First-principles data

crystal, system, functional, remark, log10 of the W(110)/ZrO2 uptake rate ratio at 150 °C
"bare W(110) surface against a hydroxylated ZrO2(-111) surface of the monoclinic phase, with 4.5 bridging OH per nm²", "initial uptake of tetrakis(dimethylamido)hafnium after the inhibitor (dimethylamino)trimethylsilane (100 Pa; a full layer wherever it stays), gas-phase precursor at a pressure of 10 Pa", transition-state theory on rev-vdW-DF2//r²SCAN+rVV10 (no better than guessing on published processes), "this method missed its lab check on sticking probabilities; first steps on ideal surfaces, not a film's selectivity; this approach missed its lab check on selectivity; uptake on W(110) may be too high", 39.9